First-principles data

| formula | system | method | remark | result |
|---|---|---|---|---|
| free-standing (100) slab of nonpolar orthorhombic (Pbcn) HfO2 with 6 cation layers | hkl in the 4.9 × 5.7 × 5.2 Å cell setting, 2 H2O/30 Å² adsorbed on each face | PBEsol on r2SCAN+rVV10 geometries | not checked against measurements; sensitive to the arrangement of H | magnitude of the difference between its faces' vacuum levels 0.00 eV |
| freestanding (100)-oriented monoclinic ZrO2 (P21/c) thin film with a thickness of 6 cation layers | 28 Å² surface cell, 1 HCl added to each of the top and bottom faces | r2SCAN+rVV10 | not checked against measurements; sensitive to the arrangement of H | magnitude of the difference between its faces' vacuum levels 0.00 eV; change in ionisation energy from the bare film (from the bulk band edge, mean of both faces) 0.91 eV |